First-principles data

Formula	Space group	Method	Calculated energy gap [eV]
orthorhombic Ga2 In1 Sr1	Pnma	DFT (r2SCAN)	0.00
tetragonal Al2 Sr1	P4/nmm	DFT (r2SCAN)	0.00
orthorhombic ordered Ba0.5Sr0.5Ge2	Immm	DFT (r2SCAN)	0.00
RbPb(CO3)2	C2/c	hybrid DFT (HSE06)	0.00
monoclinic S3 Se2 Sn6 Te1	C2/m	hybrid DFT (HSE06)	0.00
CsYMgSe3	P21/m	r²SCAN+rVV10	2.70
tetragonal O1 P1 Y1 Zn1	P4/nmm	hybrid DFT (HSE06)	2.03
WCoNi2	Cmcm	DFT (r2SCAN)	0.00
rhombohedral Ba3 O9 Os1 Ru2	R-3m	hybrid DFT (HSE06)	0.68
trigonal Cu2 Pd4 Zn3	P-3m1	DFT (r2SCAN)	0.00
tetragonal Ac2 Ge1 Mo1 O8	I-4	hybrid DFT (HSE06)	3.91
monoclinic Eu1 O2	C2/m	hybrid DFT (HSE06)	3.33
hexagonal Ag1 Gd1 O2	P6_3/mmc	hybrid DFT (HSE06)	3.85
RhSeF	P3m1	hybrid DFT (HSE06)	1.74
Bi(NO3)3	P21/c	r²SCAN+rVV10	3.84
monoclinic Cr1 Cs2 S6 U2	C2/m	hybrid DFT (HSE06)	1.48